Calculations on polar orthorhombic (Pca21) HfO2 with La on 12.5% of the cation sites and compensating vacancies on 3.12% of the O sites (clamped to the polar phase's (001) plane at 0% biaxial strain, in its own lowest orientation, one quasi-random Hf28La4O62 cell) with DFT (LDA) (remark: not checked against measurements) yield an energy relative to the polar Pca21 film of 0.0 meV per formula unit.